Simulation summary

CsTaN₂ [I-42d] by r²SCAN+rVV10 => formation enthalpy -1.17 eV per atom
ScOsP [P-62m] by r2SCAN => formation enthalpy -1.09 eV per atom
NaAu2 [Fd-3m] by PBEsol => formation enthalpy -0.32 eV per atom
Rh₂PdPt [R3m] by r2SCAN => formation enthalpy 0.01 eV per atom
LaRh2As2 [P4/nmm] by r²SCAN+rVV10 => formation enthalpy -1.08 eV per atom
NiS [F-43m] by PBE => formation enthalpy -0.35 eV per atom [lab value: NiS (α): formation enthalpy -82 kJ/mol]
w-InN by r²SCAN+rVV10 => formation enthalpy -0.15 eV per atom [lab value: formation enthalpy -17 kJ/mol]
AgBiW2O8 [I-4] by r2SCAN => formation enthalpy -1.87 eV per atom